Relaxed structures from a DFT study of interstitial N at the Si core of the Frank partial of vacancy type in SiC (P63mc)

They can include metastable forms and reference structures, such as a clean host or a free molecule. Learned potentials proposed many of the starting structures, and made any amorphous part.

The defect in the perfect supercell (C384NSi384, charge -1), relaxed in r2SCAN:
769
Lattice="15.992 -20.1532 0 15.992 20.1532 0 0 0 12.3107" pbc="T T T"
C 15.996 -18.275 0
Si 17.765 -17.642 0.002
C 17.769 -15.746 0
Si 15.985 -15.135 0.005
C 15.99 -13.239 0.001
C 21.323 -13.228 -0.001
Si 14.214 -12.608 0.001
Si 19.544 -12.601 0
C 8.887 -10.703 -0.001
C 14.216 -10.709 0
C 19.546 -10.705 -0.001
Si 10.665 -10.082 0
Si 15.992 -10.085 0
Si 21.322 -10.079 -0.001
C 10.666 -8.193 -0.001
C 15.992 -8.194 0
C 21.321 -8.19 -0.001
Si 7.116 -7.561 -0.001
Si 12.442 -7.563 0
Si 17.768 -7.562 -0.001
Si 23.097 -7.555 -0.001
C 12.444 -5.667 0
C 17.766 -5.666 -0.001
Si 10.669 -5.042 -0.001
Si 15.991 -5.042 -0.001
Si 26.638 -5.025 0.009
C 10.669 -3.152 -0.001
C 15.987 -3.153 -0.001
Si 8.894 -2.521 -0.001
Si 14.213 -2.521 0
C 8.89 -0.625 -0.001
C 14.211 -0.625 0
Si 10.663 0 0
Si 15.985 0 -0.001
C 5.336 1.887 -0.001
C 10.662 1.889 0
C 15.987 1.889 -0.001
Si 7.11 2.519 -0.001
Si 12.437 2.521 0
Si 17.763 2.52 -0.001
Si 28.43 2.482 0.023
C 7.109 4.414 -0.001
C 12.438 4.416 -0.001
C 17.765 4.415 -0.001
C 28.425 4.399 0.001
Si 5.33 5.035 0
Si 10.661 5.04 0
Si 15.99 5.039 -0.001
Si 21.319 5.039 -0.001
C 10.662 6.929 0
C 15.991 6.927 -0.001
C 21.321 6.927 -0.001
Si 8.884 7.56 0
Si 14.215 7.561 0
Si 19.546 7.557 -0.001
Si 24.878 7.555 -0.001
C 8.885 9.454 0
C 14.218 9.454 0
Si 10.663 10.082 0
Si 21.327 10.074 -0.001
C 10.662 11.969 0
Si 12.439 12.607 0.002
C 12.435 14.504 0.008
Si 15.059 -17.689 1.538
C 15.095 -15.766 1.538
Si 13.322 -15.136 1.538
Si 18.655 -15.123 1.538
C 13.325 -13.237 1.538
C 18.657 -13.232 1.538
Si 11.551 -12.604 1.538
Si 16.878 -12.606 1.538
C 11.552 -10.706 1.538
C 16.88 -10.708 1.538
C 22.211 -10.701 1.538
Si 8 -10.08 1.538
Si 13.328 -10.085 1.538
Si 18.656 -10.083 1.538
C 8.003 -8.192 1.538
C 13.329 -8.194 1.538
C 18.656 -8.193 1.538
C 23.985 -8.187 1.538
Si 9.779 -7.561 1.538
Si 15.105 -7.563 1.538
Si 20.432 -7.559 1.538
Si 25.762 -7.552 1.538
C 9.783 -5.666 1.538
C 15.105 -5.667 1.538
C 20.429 -5.663 1.538
C 25.75 -5.661 1.538
Si 8.008 -5.042 1.538
Si 13.33 -5.043 1.538
Si 18.653 -5.041 1.538
Si 23.975 -5.031 1.538
C 2.714 -3.159 1.538
C 8.011 -3.153 1.538
C 13.328 -3.153 1.538
C 18.646 -3.152 1.538
C 23.946 -3.14 1.538
Si 6.236 -2.522 1.538
Si 11.553 -2.521 1.538
Si 16.873 -2.52 1.538
Si 22.179 -2.514 1.538
Si 27.154 -2.334 1.54
N 28.781 -2.221 1.54
C 0.909 -0.635 1.538
C 6.229 -0.626 1.538
C 11.551 -0.625 1.538
C 16.87 -0.625 1.538
C 22.178 -0.62 1.538
C 27.268 -0.461 1.538
Si 29.207 -0.367 1.539
Si 2.675 -0.008 1.538
Si 8.001 -0.001 1.538
Si 13.325 0 1.538
Si 18.645 0 1.538
Si 23.954 0.005 1.538
C 29.292 1.798 1.538
C 2.671 1.883 1.538
C 8 1.888 1.538
C 13.325 1.889 1.538
C 18.649 1.889 1.538
C 23.97 1.895 1.538
Si 4.443 2.515 1.538
Si 9.774 2.52 1.538
Si 15.1 2.52 1.538
Si 20.427 2.52 1.538
Si 25.75 2.533 1.538
C 4.444 4.411 1.538
C 9.774 4.415 1.538
C 15.101 4.415 1.538
C 20.43 4.415 1.538
C 25.754 4.425 1.538
Si 7.996 5.039 1.538
Si 13.326 5.04 1.538
Si 18.655 5.038 1.538
Si 23.983 5.041 1.538
C 7.997 6.928 1.538
C 13.327 6.928 1.538
C 18.657 6.926 1.538
C 23.985 6.929 1.538
Si 6.218 7.557 1.538
Si 11.55 7.562 1.538
Si 16.881 7.557 1.538
Si 22.211 7.557 1.538
C 16.885 9.449 1.538
C 11.553 9.457 1.538
C 22.214 9.451 1.538
Si 7.995 10.078 1.538
Si 13.331 10.084 1.538
Si 18.663 10.072 1.538
C 13.337 11.972 1.538
C 18.671 11.956 1.538
Si 15.13 12.586 1.538
Si 20.447 12.591 1.538
C 15.161 14.463 1.538
C 20.459 14.484 1.538
Si 13.388 15.09 1.538
Si 18.685 15.107 1.538
C 13.766 16.89 1.537
Si 16.933 17.622 1.538
C 15.996 -18.275 3.076
Si 17.765 -17.642 3.074
C 17.769 -15.745 3.076
Si 15.985 -15.135 3.071
C 10.661 -13.23 3.078
C 15.99 -13.239 3.076
C 21.323 -13.228 3.077
Si 14.214 -12.608 3.076
Si 19.544 -12.601 3.077
C 8.887 -10.703 3.077
C 14.216 -10.709 3.077
C 19.546 -10.705 3.077
Si 10.665 -10.082 3.077
Si 15.992 -10.085 3.077
Si 21.322 -10.079 3.077
C 10.666 -8.193 3.077
C 15.992 -8.194 3.077
C 21.321 -8.19 3.077
Si 7.116 -7.561 3.078
Si 12.442 -7.563 3.077
Si 17.768 -7.562 3.077
Si 23.097 -7.555 3.077
C 7.123 -5.666 3.078
C 12.444 -5.667 3.077
C 17.766 -5.666 3.077
C 23.09 -5.66 3.079
Si 5.349 -5.042 3.079
Si 10.669 -5.042 3.077
Si 15.991 -5.042 3.077
Si 21.314 -5.038 3.079
Si 26.638 -5.025 3.068
C 5.357 -3.154 3.08
C 10.669 -3.152 3.077
C 15.987 -3.153 3.077
C 21.301 -3.149 3.082
C 26.548 -3.148 3.098
Si 3.583 -2.524 3.082
Si 8.894 -2.521 3.077
Si 14.213 -2.521 3.077
Si 19.53 -2.519 3.079
Si 24.796 -2.51 3.11
C 30.262 -0.669 3.11
C 3.569 -0.628 3.079
C 8.89 -0.625 3.077
C 14.211 -0.625 3.077
C 19.527 -0.624 3.079
C 24.803 -0.614 3.103
Si 0.012 -0.009 3.079
Si 5.339 -0.003 3.078
Si 10.663 0 3.077
Si 15.985 0 3.077
Si 21.302 0.002 3.081
Si 26.561 0.072 3.106
C 5.336 1.887 3.077
C 10.662 1.889 3.077
C 15.987 1.889 3.077
C 21.31 1.891 3.079
C 26.617 1.938 3.102
Si 7.11 2.519 3.077
Si 12.437 2.521 3.077
Si 17.763 2.52 3.077
Si 23.089 2.523 3.08
Si 28.43 2.482 3.053
C 7.109 4.414 3.077
C 12.438 4.416 3.077
C 17.765 4.415 3.077
C 23.093 4.418 3.079
C 28.425 4.399 3.076
Si 5.33 5.035 3.077
Si 10.661 5.04 3.077
Si 15.99 5.039 3.077
Si 21.319 5.039 3.078
Si 26.652 5.03 3.079
C 10.662 6.929 3.077
C 15.991 6.927 3.077
C 21.321 6.927 3.077
Si 8.884 7.56 3.077
Si 14.215 7.561 3.077
Si 19.546 7.557 3.078
Si 24.878 7.555 3.077
C 19.55 9.449 3.078
C 8.885 9.454 3.077
C 14.218 9.454 3.077
Si 10.663 10.082 3.077
Si 15.998 10.073 3.079
Si 21.327 10.074 3.078
C 10.662 11.969 3.076
C 16.007 11.956 3.081
C 21.332 11.961 3.078
Si 12.439 12.607 3.074
Si 17.787 12.588 3.079
C 12.435 14.505 3.068
C 17.807 14.475 3.081
Si 16.037 15.106 3.084
C 16.13 16.98 3.125
Si 14.37 17.596 3.127
Si 15.099 -17.65 4.61
C 15.101 -15.75 4.616
Si 13.322 -15.131 4.61
Si 18.655 -15.122 4.614
C 13.326 -13.236 4.615
C 18.657 -13.232 4.616
Si 11.551 -12.602 4.615
Si 16.878 -12.606 4.614
C 11.552 -10.705 4.616
C 16.88 -10.708 4.615
C 22.211 -10.702 4.616
Si 8 -10.08 4.616
Si 13.329 -10.085 4.615
Si 18.656 -10.083 4.616
C 8.003 -8.191 4.616
C 13.329 -8.194 4.616
C 18.656 -8.193 4.616
C 23.987 -8.187 4.616
Si 9.78 -7.561 4.616
Si 15.105 -7.563 4.616
Si 20.432 -7.56 4.616
Si 25.765 -7.551 4.616
C 9.783 -5.666 4.616
C 15.105 -5.667 4.616
C 20.428 -5.665 4.617
C 25.759 -5.659 4.616
Si 8.008 -5.041 4.617
Si 13.33 -5.043 4.616
Si 18.652 -5.041 4.617
Si 23.978 -5.038 4.621
C 2.723 -3.156 4.636
C 8.012 -3.152 4.617
C 13.328 -3.153 4.615
C 18.645 -3.152 4.618
C 23.941 -3.152 4.639
C 29.325 -3.156 4.597
Si 6.237 -2.521 4.618
Si 11.554 -2.521 4.615
Si 16.872 -2.521 4.617
Si 22.179 -2.517 4.629
Si 27.538 -2.503 4.577
C 0.915 -0.629 4.625
C 6.23 -0.626 4.617
C 11.551 -0.625 4.615
C 16.869 -0.625 4.617
C 22.176 -0.622 4.627
C 27.526 -0.611 4.594
Si 2.679 -0.003 4.62
Si 8.002 -0.001 4.616
Si 13.324 0 4.616
Si 18.645 0 4.618
Si 23.948 0.009 4.633
Si 29.328 -0.018 4.596
C 2.671 1.886 4.615
C 8 1.889 4.616
C 13.325 1.889 4.616
C 18.648 1.889 4.617
C 23.968 1.899 4.625
C 29.316 1.874 4.611
Si 4.444 2.517 4.616
Si 9.774 2.521 4.616
Si 15.1 2.521 4.616
Si 20.425 2.521 4.617
Si 25.748 2.543 4.63
C 4.444 4.412 4.616
C 9.774 4.416 4.616
C 15.101 4.415 4.616
C 20.428 4.416 4.617
C 25.753 4.431 4.625
Si 7.996 5.039 4.616
Si 13.326 5.041 4.616
Si 18.654 5.039 4.616
Si 23.981 5.044 4.619
C 7.997 6.928 4.616
C 13.326 6.929 4.616
C 18.656 6.926 4.617
C 23.985 6.931 4.617
Si 6.219 7.557 4.616
Si 11.55 7.562 4.616
Si 16.881 7.557 4.617
Si 22.21 7.559 4.616
C 16.885 9.449 4.618
C 11.551 9.456 4.616
C 22.214 9.452 4.617
Si 7.996 10.078 4.616
Si 13.329 10.082 4.614
Si 18.663 10.074 4.618
C 13.33 11.97 4.613
C 18.669 11.959 4.62
Si 15.111 12.598 4.614
Si 20.446 12.593 4.618
C 15.115 14.489 4.612
C 20.457 14.485 4.619
Si 13.331 15.118 4.608
Si 18.683 15.111 4.62
Si 16.949 17.63 4.642
C 26.655 -3.142 6.143
Si 26.649 -0.001 6.149
Si 28.428 2.508 6.148
Si 14.219 17.632 6.148
C 15.992 -18.272 6.154
Si 17.768 -17.642 6.153
C 17.769 -15.745 6.154
Si 15.988 -15.127 6.153
C 10.662 -13.226 6.156
C 15.991 -13.235 6.154
C 21.323 -13.228 6.155
Si 14.214 -12.606 6.154
Si 19.544 -12.601 6.154
C 8.888 -10.702 6.155
C 14.216 -10.708 6.154
C 19.545 -10.705 6.155
Si 10.665 -10.081 6.154
Si 15.992 -10.085 6.154
Si 21.322 -10.079 6.155
C 10.667 -8.192 6.155
C 15.992 -8.195 6.155
C 21.321 -8.191 6.155
Si 7.116 -7.56 6.155
Si 12.443 -7.562 6.155
Si 17.768 -7.563 6.155
Si 23.098 -7.557 6.156
C 7.123 -5.666 6.156
C 12.444 -5.667 6.155
C 17.765 -5.667 6.155
C 23.092 -5.665 6.158
Si 5.348 -5.04 6.157
Si 10.67 -5.042 6.155
Si 15.99 -5.043 6.155
Si 21.315 -5.041 6.157
Si 26.655 -5.029 6.15
C 5.36 -3.152 6.162
C 10.671 -3.152 6.154
C 15.986 -3.153 6.155
C 21.3 -3.152 6.163
Si 3.587 -2.521 6.164
Si 8.897 -2.52 6.154
Si 14.212 -2.521 6.154
Si 19.529 -2.52 6.159
Si 24.87 -2.516 6.155
C 3.572 -0.626 6.159
C 8.892 -0.625 6.154
C 14.21 -0.625 6.154
C 19.526 -0.624 6.159
C 24.863 -0.621 6.155
C 30.206 -0.63 6.155
Si 0.004 -0.009 6.152
Si 5.342 -0.001 6.157
Si 10.664 0 6.154
Si 15.984 0 6.155
Si 21.301 0.002 6.161
C 5.337 1.888 6.155
C 10.663 1.889 6.155
C 15.985 1.889 6.155
C 21.308 1.892 6.158
C 26.644 1.89 6.156
Si 7.11 2.52 6.155
Si 12.438 2.521 6.155
Si 17.761 2.521 6.155
Si 23.086 2.525 6.159
C 7.109 4.415 6.155
C 12.438 4.416 6.155
C 17.764 4.415 6.155
C 23.09 4.419 6.157
C 28.426 4.407 6.154
Si 5.33 5.036 6.155
Si 10.662 5.04 6.155
Si 15.989 5.04 6.155
Si 21.317 5.04 6.156
Si 26.651 5.038 6.157
C 10.662 6.929 6.155
C 15.99 6.927 6.155
C 21.321 6.928 6.155
Si 8.884 7.56 6.155
Si 14.215 7.561 6.154
Si 19.546 7.558 6.155
Si 24.878 7.557 6.155
C 8.885 9.454 6.154
C 14.217 9.455 6.154
C 19.55 9.45 6.156
Si 10.663 10.081 6.155
Si 15.995 10.078 6.155
Si 21.327 10.075 6.156
C 10.663 11.968 6.154
C 15.998 11.965 6.155
C 21.332 11.962 6.156
Si 12.441 12.602 6.154
Si 17.777 12.596 6.155
C 12.441 14.492 6.152
C 17.782 14.489 6.154
Si 16.001 15.116 6.153
C 16.008 17.002 6.156
Si 15.101 -17.644 7.694
C 15.102 -15.747 7.694
Si 13.323 -15.127 7.693
Si 18.655 -15.122 7.694
C 13.326 -13.234 7.694
C 18.657 -13.232 7.694
Si 11.552 -12.598 7.694
Si 16.878 -12.605 7.694
C 11.553 -10.703 7.694
C 16.88 -10.708 7.694
C 22.212 -10.702 7.694
Si 8.001 -10.079 7.694
Si 13.329 -10.084 7.694
Si 18.656 -10.083 7.694
C 8.004 -8.191 7.694
C 13.33 -8.193 7.694
C 18.655 -8.194 7.694
C 23.989 -8.188 7.694
Si 9.78 -7.561 7.694
Si 15.105 -7.563 7.694
Si 20.432 -7.561 7.694
Si 25.767 -7.551 7.694
C 9.784 -5.666 7.694
C 15.104 -5.667 7.694
C 20.426 -5.667 7.694
C 25.765 -5.656 7.694
Si 8.01 -5.041 7.694
Si 13.33 -5.042 7.694
Si 18.651 -5.042 7.694
Si 23.986 -5.037 7.694
C 2.684 -3.151 7.693
C 8.017 -3.152 7.693
C 13.328 -3.153 7.694
C 18.64 -3.154 7.694
C 29.322 -3.152 7.693
C 23.98 -3.149 7.694
Si 6.245 -2.52 7.693
Si 11.554 -2.521 7.694
Si 16.87 -2.521 7.694
Si 22.2 -2.518 7.694
Si 27.541 -2.518 7.694
C 0.897 -0.628 7.693
C 6.234 -0.625 7.694
C 11.551 -0.625 7.694
C 16.867 -0.625 7.694
C 22.197 -0.623 7.694
C 27.536 -0.623 7.693
Si 2.673 -0.005 7.693
Si 8.004 0 7.694
Si 13.324 0 7.694
Si 18.64 0.001 7.694
Si 23.979 0.002 7.694
Si 29.32 -0.007 7.694
C 2.669 1.885 7.694
C 8.001 1.889 7.694
C 13.324 1.889 7.694
C 18.645 1.89 7.694
C 23.977 1.892 7.694
C 29.315 1.883 7.694
Si 4.444 2.516 7.694
Si 9.775 2.521 7.694
Si 15.1 2.521 7.694
Si 20.422 2.523 7.694
Si 25.761 2.518 7.694
C 4.443 4.412 7.694
C 9.774 4.416 7.694
C 15.101 4.415 7.694
C 20.426 4.417 7.694
C 25.759 4.415 7.694
Si 7.997 5.039 7.694
Si 13.325 5.041 7.694
Si 18.652 5.039 7.694
Si 23.984 5.039 7.694
C 7.997 6.928 7.694
C 13.326 6.929 7.694
C 18.655 6.927 7.694
C 23.988 6.928 7.694
Si 6.219 7.557 7.694
Si 11.55 7.561 7.694
Si 16.88 7.559 7.694
Si 22.212 7.557 7.694
C 11.551 9.455 7.694
C 16.883 9.453 7.694
C 22.215 9.451 7.694
Si 7.997 10.078 7.694
Si 13.329 10.081 7.694
Si 18.661 10.076 7.694
C 13.33 11.967 7.694
C 18.665 11.964 7.694
Si 15.109 12.599 7.694
Si 20.442 12.595 7.694
C 15.111 14.491 7.693
C 20.448 14.489 7.693
Si 13.33 15.116 7.693
Si 18.669 15.115 7.693
Si 16.891 17.632 7.693
C 15.992 -18.272 9.233
Si 17.768 -17.642 9.234
C 17.769 -15.745 9.233
Si 15.988 -15.127 9.234
C 10.662 -13.226 9.231
C 15.991 -13.235 9.233
C 21.323 -13.228 9.232
Si 14.214 -12.606 9.234
Si 19.544 -12.601 9.233
C 8.888 -10.702 9.232
C 14.216 -10.708 9.233
C 19.545 -10.705 9.232
Si 10.665 -10.081 9.233
Si 15.992 -10.085 9.233
Si 21.322 -10.079 9.232
C 10.667 -8.192 9.233
C 15.992 -8.195 9.233
C 21.321 -8.191 9.232
Si 7.116 -7.56 9.232
Si 12.443 -7.562 9.233
Si 17.768 -7.563 9.233
Si 23.098 -7.557 9.231
C 7.123 -5.666 9.231
C 12.444 -5.667 9.233
C 17.765 -5.667 9.233
C 23.092 -5.665 9.229
Si 5.348 -5.04 9.23
Si 10.67 -5.042 9.233
Si 15.99 -5.043 9.233
Si 21.315 -5.041 9.23
Si 26.655 -5.029 9.237
C 5.36 -3.152 9.226
C 10.671 -3.152 9.233
C 15.985 -3.153 9.233
C 21.3 -3.152 9.224
C 26.655 -3.142 9.245
Si 3.587 -2.521 9.223
Si 8.897 -2.52 9.233
Si 14.212 -2.521 9.233
Si 19.529 -2.52 9.228
Si 24.87 -2.516 9.232
C 3.572 -0.626 9.228
C 8.892 -0.625 9.233
C 14.21 -0.625 9.233
C 19.526 -0.624 9.228
C 24.863 -0.621 9.232
C 30.206 -0.63 9.232
Si 0.004 -0.009 9.235
Si 5.342 -0.001 9.23
Si 10.664 0 9.233
Si 15.984 0 9.233
Si 21.301 0.002 9.226
Si 26.649 -0.001 9.238
C 5.337 1.888 9.232
C 10.663 1.889 9.233
C 15.985 1.889 9.233
C 21.308 1.892 9.229
C 26.644 1.89 9.231
Si 7.11 2.52 9.232
Si 12.438 2.521 9.233
Si 17.761 2.521 9.232
Si 23.086 2.525 9.228
Si 28.428 2.508 9.239
C 7.109 4.415 9.232
C 12.438 4.416 9.232
C 17.764 4.415 9.233
C 23.09 4.419 9.23
C 28.426 4.407 9.233
Si 5.33 5.036 9.233
Si 10.662 5.04 9.233
Si 15.989 5.04 9.232
Si 21.317 5.04 9.231
Si 26.651 5.038 9.23
C 10.662 6.929 9.233
C 15.99 6.927 9.232
C 21.321 6.928 9.232
Si 8.884 7.56 9.233
Si 14.215 7.561 9.233
Si 19.546 7.558 9.232
Si 24.878 7.557 9.232
C 8.885 9.454 9.233
C 14.217 9.455 9.233
C 19.55 9.45 9.231
Si 10.662 10.081 9.233
Si 15.995 10.078 9.232
Si 21.327 10.075 9.231
C 10.663 11.968 9.233
C 15.998 11.965 9.232
C 21.332 11.962 9.231
Si 12.441 12.602 9.233
Si 17.777 12.596 9.232
C 12.441 14.492 9.235
C 17.782 14.489 9.233
Si 16.001 15.116 9.234
C 16.008 17.002 9.231
Si 14.219 17.632 9.238
C 23.941 -3.152 10.748
Si 16.949 17.63 10.745
Si 15.099 -17.65 10.777
C 15.101 -15.75 10.772
Si 13.322 -15.131 10.777
Si 18.655 -15.122 10.773
C 13.326 -13.236 10.772
C 18.657 -13.232 10.772
Si 11.551 -12.602 10.772
Si 16.878 -12.606 10.773
C 11.552 -10.705 10.771
C 16.88 -10.708 10.772
C 22.211 -10.702 10.771
Si 8 -10.08 10.771
Si 13.329 -10.085 10.772
Si 18.656 -10.083 10.771
C 8.003 -8.191 10.771
C 13.329 -8.194 10.771
C 18.656 -8.193 10.771
C 23.987 -8.187 10.771
Si 9.78 -7.561 10.771
Si 15.105 -7.563 10.772
Si 20.432 -7.56 10.771
Si 25.765 -7.551 10.771
C 9.783 -5.666 10.771
C 15.105 -5.667 10.772
C 20.428 -5.665 10.77
C 25.76 -5.659 10.772
Si 8.008 -5.041 10.77
Si 13.33 -5.043 10.772
Si 18.652 -5.041 10.77
Si 23.978 -5.038 10.767
C 2.723 -3.156 10.751
C 8.012 -3.152 10.77
C 13.328 -3.153 10.772
C 18.645 -3.152 10.769
C 29.325 -3.156 10.789
Si 6.237 -2.521 10.769
Si 11.554 -2.521 10.772
Si 16.872 -2.521 10.771
Si 22.179 -2.517 10.758
Si 27.538 -2.503 10.81
C 0.915 -0.629 10.762
C 6.23 -0.626 10.77
C 11.551 -0.625 10.772
C 16.869 -0.625 10.771
C 22.176 -0.622 10.76
C 27.526 -0.61 10.793
Si 2.679 -0.003 10.767
Si 8.002 -0.001 10.771
Si 13.324 0 10.772
Si 18.645 0 10.77
Si 23.948 0.009 10.755
Si 29.327 -0.018 10.791
C 2.671 1.886 10.772
C 8 1.889 10.771
C 13.325 1.889 10.771
C 18.648 1.889 10.77
C 23.968 1.898 10.762
C 29.316 1.874 10.776
Si 4.444 2.517 10.771
Si 9.774 2.521 10.771
Si 15.1 2.521 10.771
Si 20.425 2.521 10.77
Si 25.748 2.543 10.757
C 4.444 4.412 10.771
C 9.774 4.416 10.771
C 15.101 4.415 10.771
C 20.428 4.416 10.771
C 25.753 4.431 10.762
Si 7.996 5.039 10.771
Si 13.326 5.041 10.771
Si 18.654 5.039 10.771
Si 23.981 5.044 10.768
C 7.997 6.928 10.771
C 13.326 6.929 10.771
C 18.656 6.926 10.771
C 23.985 6.931 10.771
Si 6.219 7.557 10.771
Si 11.55 7.562 10.771
Si 16.881 7.557 10.77
Si 22.21 7.559 10.771
C 16.885 9.449 10.769
C 11.551 9.456 10.772
C 22.214 9.452 10.771
Si 7.996 10.078 10.771
Si 13.329 10.082 10.773
Si 18.663 10.074 10.769
C 13.33 11.97 10.774
C 18.669 11.959 10.768
Si 15.111 12.598 10.773
Si 20.446 12.592 10.769
C 15.115 14.489 10.775
C 20.457 14.485 10.768
Si 13.331 15.118 10.779
Si 18.683 15.111 10.767
C 10.661 -13.23 12.309
C 7.123 -5.666 12.309
C 23.09 -5.66 12.309
Si 5.349 -5.042 12.309
Si 21.314 -5.038 12.308
C 5.357 -3.154 12.308
C 21.301 -3.149 12.306
C 26.55 -3.147 12.29
Si 3.583 -2.524 12.305
Si 19.53 -2.519 12.308
Si 24.797 -2.51 12.278
C 30.261 -0.669 12.278
C 3.569 -0.628 12.308
C 19.527 -0.624 12.309
C 24.803 -0.614 12.284
Si 0.012 -0.009 12.309
Si 5.339 -0.003 12.309
Si 21.302 0.002 12.307
Si 26.561 0.072 12.281
C 21.31 1.891 12.308
C 26.617 1.938 12.285
Si 23.089 2.523 12.307
C 23.093 4.418 12.309
Si 26.652 5.03 12.308
C 19.55 9.449 12.309
Si 15.998 10.073 12.308
C 16.007 11.956 12.306
C 21.332 11.961 12.309
Si 17.787 12.588 12.308
C 17.807 14.475 12.306
Si 16.037 15.106 12.304
C 16.131 16.979 12.262
Si 14.372 17.595 12.258
